DFT results

Formula; Symmetry; Case; Method; Lowest zone-center optical phonon frequency (negative if imaginary) [1/cm]
tetragonal ordered W0.5Mo0.5O3; P4/mmm, No. 123; -; LDA; -308.1
Ga3AlN4; P3m1; +1% biaxial strain in the (0001) plane; PET-MAD-S 1.6 (machine-learned potential); 111.0
LiNbO3-type MgTiO3; R3c, No. 161; -; rigid-ion Morse (force field); 210.5
CoRuAl2; P4/mmm; -; MACE-MPA-0 (machine-learned potential); 165.1
chalcopyrite AgInS2; I-42d, No. 122; -; PBE; 34.70
cubic HfW; Pm-3m, No. 221; biaxially strained by +2.4% in the (110) plane, cell otherwise fixed; PBEsol; 142.9
ZrBeSi; P63/mmc; -3% biaxial strain in the (11-20) plane, other dimensions held; PET-MAD-S 1.6 (machine-learned potential); 198.5
cubic CsI; Fm-3m, No. 225; ε_biax = +3% in the (001) plane; PET-MAD-S 1.6 (machine-learned potential); 49.20